DFT results

Compound & Space group & Case & Theory & Remark & Result \\
\hline
wurtzite GaN & P63mc & (As(N)–As(N)) defect complex, charge +1, spin 1/2, about Cs symmetry, nucleus: Ga with 4 N at 1.93 to 1.95 Å, 5.05 Å from the atom with the most spin, mean of 2 alike & HSE06 hybrid DFT & the isotropic part lacks core polarization & principal value of A(⁶⁹Ga) closest to zero 9.98 MHz; ⁶⁹Ga principal hyperfine coupling constant (second largest in magnitude) 10.5 MHz; largest-magnitude principal value of the ⁶⁹Ga hyperfine tensor 18.6 MHz \\
In-doped wurtzite GaN with In on 16.7% of cation sites & - & (0001) epitaxial film, +3% biaxial strain, alloy modeled by one Ga40In8N48 SQS, polarization reversal of 48 formula units along the lowest path found without constraints & DFT-LDA & not checked against measurements & ferroelectric switching barrier 100.6 meV per formula unit \\
amorphous oxide with a metal composition of In:Ga:Zn = 1:3:2 & - & O atom (neighbours Ga at 1.79 Å (which has 4 O), Ga at 1.96 Å (5 O), In at 2.33 Å (4 O); 3.23 Å from the defect) at an O vacancy with one H 2.5 Å away (charge -1; as H on metal; the missing O was bonded to 2 In, 1 Ga and 1 Zn; the metals nearest to the vacant site are In at 1.8 Å, In at 1.9 Å, Ga at 2.3 Å, Zn at 2.5 Å and Zn at 3.7 Å) & LAK ΔSCF on r2SCAN geometries & not checked against measurements; a learned potential made the glass; metals trap two of the electrons, and in HSE06 such forms are almost never as stable as charge +1; without the cell's charged background, about 0.2 eV higher per unit of positive charge & core-electron binding energy shift ΔCEBE of O 1s from the O mean in the defect-free film -0.49 eV \\
wurtzite AlN & P63mc & Hf on Al's site next to S on N's site, charge +1, spin 1/2, about Cs symmetry, nucleus: Hf with 4 N at 2.03 to 2.40 Å and 1 S at 2.41 Å, part of the defect and with the most spin & DD-PBE0 on HSE06 geometries & hardly checked against measurements for such a metal; the orbital term is left out, and may be large; the isotropic part lacks core polarization & ¹⁷⁷Hf isotropic hyperfine parameter a_iso -44.0 MHz; ¹⁷⁷Hf dipolar HFC A_dip (A∥ = A_iso + 2A_dip) -11.9 MHz \\
α-cristobalite SiO2(101) with 4.9 single silanols per nm² & - & band of the scissor of NH2 bonded to N and Ru (one mode per cell) at the reacting site after the step O-Ru(EtCp)* + N2H4 → O-Ru(NHNH2)* + EtCpH (earlier: Ru(EtCp)(dmpd) binds at O-H and loses dmpd as Hdmpd; dmpd = 2,4-dimethylpentadienyl), 1.6 nm² cell & r2SCAN+rVV10 & such values missed their lab check in r2SCAN+rVV10; the product may have lower forms & ω_harm 1629 cm^-1; harmonic wavenumber after deuteration (H → D) 1208 cm^-1 \\
Co(cyclo[C(CHCH3)CHCHCHCH])(EtCp) adsorbed on Co/Si-terminated CoSi2(110) & - & - & RPBE//rev-vdW-DF2 & the same calculation in rev-vdW-DF2 missed its lab check & formation energy (reference species: Co(s), CH4(g), H2(g)) 17.69 eV \\
the gas-phase ligand exchange NbBr5 + SiH2I2 → NbBr4I + SiH2BrI & - & - & ωB97M-V//ωB97X-D3(BJ) & - & Eckart tunnelling correction κ for the highest-energy TS at 100 °C 1; Eckart tunnelling correction κ for the highest-energy TS at 200 °C 1; Eckart tunnelling correction κ for the highest-energy TS at 300 °C 1; Eckart tunnelling correction κ for the highest-energy TS at 400 °C 1 \\
ZB GaAs & - & C(i), μ_tot(q = +1) = 1 μB, μ_tot(q = 0) = 2 μB, q = +1 in a metastable atomic configuration & HSE06 hybrid DFT & the spin is unsure; such barriers missed their lab check, and real ones can be far lower & classical electron-capture energy barrier from the crossing of the configuration-coordinate curves, initial charge +1 1.24 eV; nonradiative electron capture barrier in the Marcus approximation, charge state +1 before capture 1.64 eV; classical hole trapping barrier from configuration-coordinate potential energy curves, defect charge 0 before capture 0.02 eV; Marcus barrier for hole capture in charge state 0 0.01 eV \\